Calculated properties

a-InGaZnO4 cooled at a rate of 270 × 10¹² K/s, O atom (neighbours Ga at 1.86 Å (which has 4 O), In at 2.15 Å (6 O), In at 2.35 Å (6 O), In at 2.45 Å (6 O)), sample 1, generated by quenching, no defect introduced / LAK ΔSCF on r2SCAN geometries (remark: not checked against measurements; a learned potential made the glass) / ΔE_B(O 1s) with respect to the pristine-film O average 0.09 eV